crystal; symmetry; case; method; remark; result
trigonal RbNaHgF6; P312; Va_F⁰ center, 27-atom cell, from the pure elements; r2SCAN+D4; -; formation energy 0.3 eV
Ta4Nb2C5; C2/m; -; r2SCAN+SOC; doubtful: it includes the strain energy of another functional's geometry; formation enthalpy -0.8 eV/atom
orthorhombic PtAlO4; Pmmm; -; GGA-PBEsol; -; formation enthalpy -1.5 eV/atom
wurtzite-stannite copper zinc germanium sulfide; -; Pb_Cu center, 1 in 8; PBEsol+D3(BJ); doubtful: it includes the strain energy of another functional's geometry; energy of substitution 1.9 eV
tetragonal Ca2Pt3CuGa4; P-4m2; Na_Ca center, 1 in 8; HSE; -; density of states N(E) averaged over approximately EF ± 0.4 eV 0.354 states/eV per atom
In5Ga3P4As4; P3m1; Sn substituting for In (site 3 of 5), 1 in 15; GGA-PBEsol; doubtful; energy of substitution 0.7 eV
monoclinic ZrSn3Se8; P2/m; As_Se center (site 1 of 3), 1 in 16; HSE06+D3(BJ); -; computed electronic gap between occupied and empty levels 0.000 eV
Ba2SrCaS4; P2/m; Cl substituting for S (next to 3 Ba, 1 Ca and 2 Sr), 1 in 16; PBEsol+D3; -; "computed largest gap near EF 2.200 eV; computed electronic gap between occupied and empty levels 0.000 eV"
monoclinic ZrCu6Ga6; C2/m; Va_Ga⁰ center (site 1 of 3), 26-atom cell; r²SCAN; -; "average outward breathing displacement of the defect's nearest neighbours -0.046 angstrom; maximum host-atom displacement Δr_max 0.165 angstrom"
tetragonal ScZrRuGa; P4mm; (1 1 0) slab, 11.5 Å film; OFR2; -; density of states N(E) averaged over approximately EF ± 0.2 eV 0.651 states/eV per atom
hexagonal FrZnAs; P63/mmc; Va_Zn⁰ center, 24-atom cell, from the pure elements; r²SCAN; doubtful; formation energy 2.0 eV
orthorhombic LaMn2SiN; Cmcm; (1 0 0) slab, 7.6 Å film; N12; not the ground state; magnetic moment 0.6 μ_B/atom